Task: estimate the r2SCAN+rVV10 result for a neutral P atom on Si's site in clean Si(001)-2×1, strained by +1.5% in its plane (2.44 nm² cell) (remark: the reference's carrier lies at the surface, so it depends on that one's depth).
Answer: mean length of the P atom's bonds to the host (in the top atomic layer) 2.32 Å, mean length of the P atom's bonds to the host (in the second atomic layer) 2.35 Å, mean length of the P atom's bonds to the host (in the third atomic layer (between the dimer rows)) 2.38 Å, mean length of the P atom's bonds to the host (in the third atomic layer (under a dimer row)) 2.32 Å, mean length of the P atom's bonds to the host (in the fourth atomic layer (between the dimer rows)) 2.38 Å and mean length of the P atom's bonds to the host (in the fourth atomic layer (under a dimer row)) 2.34 Å